Simulation summary

When an O atom (bonded to 2 In, 1 Ga and 1 Zn; 3.90 Å from the defect) at an O vacancy (charge +2; the missing O was bonded to 2 In and 1 Ga; nearest metals Ga at 2.1 Å, In at 2.4 Å, In at 2.8 Å, Ga at 3.5 Å and In at 3.8 Å) in amorphous InGaZnO4 (cooled at 270 K/ps) is calculated with HSE06 on r²SCAN geometries (remark: such values missed their lab check; a learned potential made the glass; includes a lasting rearrangement of the glass), the ¹⁷O NMR quadrupolar coupling parameter C_Q is -3.85 MHz.